Simulation summary

4Hc-tantalum diselenide; optB86b-vdW; ρ_calc: 8.56 g/cm^3; energy above the convex hull of competing phases: -56 meV per atom; D(E_F): 0.87 per eV per atom; vs measured: TaSe2 (2H, P63/mmc): density = 8.669 g/cm³
bismuth vanadate in P4/nbm, No. 125; r2SCAN meta-GGA; ρ_calc: 7.11 g/cm^3; E_coh: 5.11 eV atom⁻¹; vs measured: BiVO4 (pucherite, Pbcn): density = 6.63 g/cm³ (calculated from unit cell, X-ray)
Na2CdO2 in Pbcn, No. 60; r2SCAN meta-GGA; ρ_calc: 4.34 g/cm^3; energy above the convex hull of competing phases: 8 meV per atom; E_coh: 3.12 eV atom⁻¹
LiGaF4 in P21/c; r2SCAN meta-GGA; ρ_calc: 4.04 g/cm^3; E_coh: 4.33 eV atom⁻¹
sodium peroxide in P63/mmc, No. 194; r2SCAN+rVV10; ρ_calc: 2.70 g/cm^3; energy above the convex hull of competing phases: 15 meV per atom; E_coh: 3.21 eV atom⁻¹; vs measured: Na2O2 (hexagonal, P-62m): density = 2.6 g/cm³
manganese(II) chloride in P42/mnm, No. 136; r2SCAN+rVV10; ρ_calc: 3.17 g/cm^3; energy above the convex hull of competing phases: 6 meV per atom; E_coh: 3.69 eV atom⁻¹; vs measured: MnCl2 (R-3m): cohesive energy = 3.5 eV per atom (heats of formation); MnCl2 (scacchite, R-3m): density = 2.988 g/cm³ (X-ray)
LuGaF6 in P21/c, No. 14; r2SCAN meta-GGA; ρ_calc: 4.99 g/cm^3; energy above the convex hull of competing phases: 28 meV per atom; E_coh: 5.17 eV atom⁻¹
Cs2RbAu3P2 in R-3m, No. 166; r2SCAN+rVV10; ρ_calc: 6.77 g/cm^3; energy above the convex hull of competing phases: 30 meV per atom; E_coh: 3.17 eV atom⁻¹
NbCBr in Pmmn, No. 59; r2SCAN+D4; ρ_calc: 4.98 g/cm^3; energy above the convex hull of competing phases: 264 meV per atom; D(E_F): 0.00 per eV per atom
cotunnite (lead chloride) in Pnma, No. 62; r2SCAN+rVV10; ρ_calc: 5.89 g/cm^3; E_coh: 3.36 eV atom⁻¹; vs measured: density = 5.98 g/cm³ (cotunnite), cohesive energy = 191.2 kcal/mol, or 2.764 eV per atom
Li2AgCuTe4 in Pnma, no spin; r2SCAN+rVV10; ρ_calc: 5.84 g/cm^3; E_coh: 2.98 eV atom⁻¹
LuSc2RhC4 in Immm; r2SCAN meta-GGA; ρ_calc: 7.17 g/cm^3; energy above the convex hull of competing phases: 34 meV per atom; E_coh: 6.60 eV atom⁻¹; D(E_F): 0.35 per eV per atom
MoIr in P4/mmm, No. 123; r2SCAN meta-GGA; ρ_calc: 16.22 g/cm^3; energy above the convex hull of competing phases: 23 meV per atom; E_coh: 6.68 eV atom⁻¹; D(E_F): 0.46 per eV per atom
BaB2C6 in P6/mmm; r2SCAN meta-GGA; ρ_calc: 3.16 g/cm^3; energy above the convex hull of competing phases: -18 meV per atom; E_coh: 6.93 eV atom⁻¹; D(E_F): 0.04 per eV per atom
HfBCl in Cmcm, No. 63; r2SCAN+rVV10; ρ_calc: 7.58 g/cm^3; E_coh: 6.10 eV atom⁻¹; D(E_F): 0.162 per eV per atom
HgAl2S4 in I-4; r2SCAN+rVV10; ρ_calc: 4.07 g/cm^3; energy above the convex hull of competing phases: -17 meV per atom; E_coh: 3.92 eV atom⁻¹; vs measured: density = 4.11 g/cm³ (tetragonal, chalcopyrite type, X-ray density)